{"compound": "unsupported (0001) nanosheet of 6 cation layers taken from the wurtzite polymorph of GaN (P6_3mc)", "system": "4 each of Cl⁻ and H⁺ adsorbed on the positive and negative surfaces, respectively, per 2×2 cell of 35 Å²", "method": "r2SCAN+rVV10", "remark": "not checked against measurements; the relaxation didn't fully converge", "mid-film polar off-centering as a proportion of bulk, measured along the bulk off-centering direction [%]": 108, "magnitude of the in-plane cation off-centering relative to the anions at the slab center [angstrom]": 0.000, "polar displacement Δz (cation minus anion) in the central layers of the slab, toward the positive surface [angstrom]": 0.690}